Simulation summary

* ordered In<sub>0.5</sub>Ga<sub>0.5</sub>P in R-3m, neutral V<sub>In</sub> defect, 28 atoms per supercell: r2SCAN+D3(BJ) density of states within about 0.4 eV of the Fermi level 0.495 states/eV per atom
* MoSiC<sub>2</sub> in R3m, neutral V<sub>C</sub> defect (4-fold site), 28 atoms per supercell: DFT-PBEsol (remark: doubtful: the average over energy may be far from the value at the Fermi level itself, and can even change the other way) density of states within about 0.4 eV of the Fermi level 0.431 states/eV per atom